HSE gives a neutral vacancy on the oxygen sublattice (site 3 of 5) in NaBaScSi<sub>2</sub>O<sub>7</sub> (P2<sub>1</sub>/m) (vs. pure elements, 24 atoms/cell) a defect formation energy of 6.00 eV.
GGA-PBEsol gives a neutral vacancy on the aluminum sublattice in AlBN<sub>2</sub> (R3m) (vs. pure elements, 64 atoms/cell) (remark: doubtful) a defect formation energy of 7.84 eV.
r²SCAN predicts that the neutral strontium self-interstitial in Sr<sub>2</sub>LuBiO<sub>6</sub> (C2/m) (vs. pure elements, 30 atoms/cell) (remark: doubtful) has a defect formation energy of 1.34 eV.
r2SCAN+D4 predicts that a neutral H interstitial in Rb4KI5 (Immm) (30-atom cell, from the pure elements) (remark: doubtful: it includes the strain energy of another functional's geometry) has a defect formation energy of 2.08 eV.
PET-OMat-S+D3(BJ) (machine-learned potential) gives a neutral cadmium-site vacancy (site 6 of 6) in trigonal Cd6SSeTe4 (P3m1, #156) (36-atom supercell, referenced to the pure elements) a defect formation energy of 2.99 eV.
r²SCAN predicts that neutral antisite rhodium on the hafnium sublattice in Hf<sub>2</sub>V<sub>3</sub>Rh (R-3m) (vs. pure elements, 24 atoms/cell) has a defect formation energy of 0.92 eV.
r²SCAN gives a neutral Ba vacancy in BaIrRhP2 (I-4m2) (25-atom cell, from the pure elements) a defect formation energy of 2.37 eV.
DFT-LDA predicts that neutral antisite tin on the iron sublattice (next to 8 Fe and 3 Sn) in Fe<sub>5</sub>Sn (P-3m1) (tin-rich, 36 atoms/cell) (remark: doubtful: it includes the strain energy of another functional's geometry) has a defect formation energy of 1.45 eV.
DFT-LDA predicts that neutral antisite gallium on the rhodium sublattice in Ir<sub>2</sub>RhGa<sub>6</sub> (P-3m1) (vs. pure elements, 36 atoms/cell) (remark: doubtful: it includes the strain energy of another functional's geometry) has a defect formation energy of 1.00 eV.
HSE gives a neutral vacancy on the aluminum sublattice (12-fold site) in CaPd<sub>4</sub>Al<sub>6</sub> (P-6m2) (vs. pure elements, 33 atoms/cell) (remark: doubtful: it includes the strain energy of another functional's geometry) a defect formation energy of 1.94 eV.
GGA-PBEsol predicts that a neutral vacancy on the bismuth sublattice in Mg<sub>3</sub>Rh<sub>3</sub>Bi (R-3m) (vs. pure elements, 28 atoms/cell) has a defect formation energy of 2.64 eV.
r2SCAN-L predicts that a neutral vacancy on the iridium sublattice (8-fold site) in MgIr<sub>2</sub>Sn<sub>2</sub> (Pmmn) (vs. pure elements, 30 atoms/cell) (remark: doubtful: it includes the strain energy of another functional's geometry) has a defect formation energy of 0.94 eV.
GGA-PBEsol gives a neutral vacancy on the niobium sublattice (site 1 of 2) in Nb<sub>2</sub>WMoSi<sub>8</sub> (Cmm2) (vs. pure elements, 36 atoms/cell) a defect formation energy of 4.27 eV.
GGA-PBEsol predicts that a neutral Sb-on-Ga antisite in Pb3Ga3Ge2SbO14 (P321) (46-atom cell, from the pure elements) has a defect formation energy of 2.71 eV.
GGA-PBEsol gives a neutral vacancy on the scandium sublattice in L12 ScAl<sub>3</sub> (scandium-rich, 32 atoms/cell) a defect formation energy of 2.55 eV.
GGA-PBEsol predicts that neutral antisite platinum on the tungsten sublattice in W<sub>2</sub>RuPt (I4/mmm) (vs. pure elements, 32 atoms/cell) has a defect formation energy of 0.11 eV.
r²SCAN predicts that a neutral vacancy on the arsenic sublattice (site 2 of 4) in In<sub>4</sub>GaAs<sub>4</sub>Sb (Cm) (vs. pure elements, 30 atoms/cell) (remark: doubtful) has a defect formation energy of 2.71 eV.
DFT-LDA predicts that a neutral vacancy on the gallium sublattice in UPdGa (P31m) (vs. pure elements, 27 atoms/cell) (remark: doubtful: it includes the strain energy of another functional's geometry) has a defect formation energy of 2.21 eV.
r2SCAN+D4 predicts that a neutral As-on-P antisite in Ga4NPAs2 (P-4m2) (32-atom cell, from the pure elements) has a defect formation energy of 0.26 eV.
r²SCAN predicts that a neutral vacancy on the scandium sublattice in Sc<sub>2</sub>CoAl<sub>3</sub> (P6<sub>3</sub>/mmc) (vs. pure elements, 36 atoms/cell) has a defect formation energy of 2.77 eV.
HSE predicts that neutral antisite silicon on the germanium sublattice (14-fold site) in Ta<sub>2</sub>WGe<sub>3</sub>Si<sub>3</sub> (C2) (vs. pure elements, 27 atoms/cell) (remark: doubtful: it includes the strain energy of another functional's geometry) has a defect formation energy of -0.50 eV.
GGA-PBEsol predicts that a neutral vacancy on the antimony sublattice (4-fold site) in Ca<sub>2</sub>Pd<sub>4</sub>InSb<sub>3</sub> (P-4m2) (vs. pure elements, 30 atoms/cell) (remark: doubtful) has a defect formation energy of 2.08 eV.
r²SCAN predicts that a neutral Pb vacancy (next to 5 Se and 1 Te) in Pb2Sn8Se5Te5 (P1) (40-atom cell, from the pure elements) has a defect formation energy of 1.03 eV.
DFT-LDA predicts that neutral antisite titanium on the molybdenum sublattice in Ti<sub>2</sub>MoSi<sub>2</sub> (P4/mbm) (vs. pure elements, 40 atoms/cell) (remark: doubtful: it includes the strain energy of another functional's geometry) has a defect formation energy of -0.49 eV.